V_O + H near the HfO2/GaN(0001) interface, 0.8 Å into the amorphous HfO2 from interface 1, the Ga face, (0001), of GaN against HfO2 by HSE06 (remark: one site in one model; includes a wider rearrangement of the stack; a lower structure may be missing; the passivant doesn't stay bonded at the defect; not checked against measurements) → hydrogen binding energy relative to the interstitial 4.6 Å inside amorphous HfO2, with the Fermi level at the GaN valence band maximum (positive if bound) -0.46 eV